Simulation summary

When perovskite-type CaTiO3 (pseudomorphic (001) layer on SrVO3, P21/m symmetry) is calculated with DD-PBE0 on r2SCAN+rVV10 geometries (remark: not checked against measurements), the theoretical E_gap is 3.86 eV.

When wurtzite GaN co-doped with Mg (25% of cation sites) and Hf (25% of cation sites) (zero stress, single Ga24Mg12Hf12N48 SQS, lowest-energy unconstrained switching path found, 48 f.u. reversed) is calculated with HSE06 on r2SCAN+rVV10 geometries, the theoretical E_gap (at the transition state) is 2.78 eV.

When a (111) superlattice of perovskite SrTiO3 and LaAlO3 (1 and 1 cation planes in turn, stress-free, space group I-4) is calculated with DD-PBE0 on r2SCAN+rVV10 geometries (remark: not checked against measurements; its symmetry isn't settled), the theoretical E_gap is 4.83 eV.

We ran HSE06 on r2SCAN+rVV10 geometries on polar orthorhombic Hf0.5Zr0.5O2 with Ge substituting for 6.25% of the cations ((001)-oriented film at +2% biaxial strain, single Hf15Zr15Ge2O64 special quasirandom structure, lowest unconstrained polarization-switching path found for 32 formula units) and found that its theoretical E_gap (at the transition state) is 5.60 eV.

When polar orthorhombic (Pca21) ZrO2 with Mg on 3.12% of the cation sites and compensating vacancies on 1.56% of the O sites ((111) film, +2% biaxial strain, Zr31MgO63 SQS cell, homogeneous polarization switching with polar and spacer layers interchanged) is calculated with HSE06 on r2SCAN+rVV10 geometries, the theoretical E_gap (at the transition state) is 5.38 eV.

When rutile TiO2 with 1 Ti replaced by Ca and 2 O by F in a supercell of 8 formula units (relaxed to zero stress, lowest-energy configuration sampled, SG P1) is calculated with HSE06 on r2SCAN+rVV10 geometries (remark: not checked against measurements), the theoretical E_gap is 3.79 eV.

We ran HSE06 on r2SCAN+rVV10 geometries on the polar Pca2₁ phase of HfO2 with 6.25 cat.% Ta and N on 3.12% of anion sites (zero stress, single Hf30Ta2O62N2 SQS, lowest-energy unconstrained switching path found, 32 f.u. reversed) and found that its theoretical E_gap (at the transition state) is 5.08 eV.

When perovskite-type SrZrO3 ((001)-oriented film under +1% biaxial strain, Pnma phase) is calculated with HSE06 on r2SCAN+rVV10 geometries (remark: not checked against measurements), the theoretical E_gap is 5.33 eV.

When polar orthorhombic (space group No. 29) Hf0.5Zr0.5O2 co-substituted with Al (3.12% of cation sites) and Ga (3.12% of cation sites) plus compensating O-site vacancies (1.56% of O sites) (stress-free, single Hf15Zr15AlGaO63 special quasirandom structure, collective polarization reversal through the nonpolar tetragonal intermediate) is calculated with HSE06 on r2SCAN+rVV10 geometries (remark: the tetragonal structure is distorted), the theoretical E_gap (at the transition state) is 5.14 eV.

When polar orthorhombic (Pca21) Hf0.5Zr0.5O2 with Ba on 3.12% of the cation sites and compensating vacancies on 1.56% of the O sites ((001) growth plane, +3% biaxial strain, disorder represented by a single quasi-random Zr16Hf15BaO63 supercell) is calculated with DFT-PBEsol (remark: not checked against measurements), the theoretical E_gap (counting any defect levels) is 3.55 eV.

When w-Al0.75Sc0.25N with 6.25% Zr and 2.08% compensating vacancies on the cation sublattice ((0001) growth plane, 0% biaxial strain, disorder represented by a single quasi-random Al32Sc12Zr3N48 supercell) is calculated with HSE06 on r2SCAN+rVV10 geometries (remark: this method missed its lab check), the theoretical E_gap (counting any defect levels) is 3.59 eV.

When the 180° domain wall on (010) in polar orthorhombic (Pca21) ZrO2 (with the tetragonal pattern reversed and the polar layers in register, which is locally Pbca, at -3% biaxial strain across the polar axis) is calculated with HSE06 on r2SCAN+rVV10 geometries (remark: not checked against measurements), the theoretical E_gap (of a single domain, on the supercell's k-mesh) is 5.44 eV, the theoretical E_gap (with the walls, on the supercell's k-mesh) is 5.41 eV, the upward shift of the valence band top from its single-domain position is -0.01 eV and the CBM shift with respect to the single domain is -0.04 eV.